Simulation summary

RbCr(C2O4)2·2H2O (C2/m) was studied in r2SCAN+U, where its field gradient Vzz (C) equals 3.45 ×10²¹ V/m² and its field gradient's asymmetry (C) equals 0.65.